Calculated properties

Zr5Pb3S (P63/mcm), dilute substitutional N impurity at the S site (N_S) / DFT-r2SCAN / ΔH_soln (at solute saturation): 0.15 eV / solute misfit volume: -8.2 Å³ per solute atom
In4Sb3As (P-43m), dilute Ga impurity / r2SCAN+rVV10 (remark: it replaces In) / ΔH_soln (at solute saturation): 0.22 eV / solute misfit volume: -13.0 Å³ per solute atom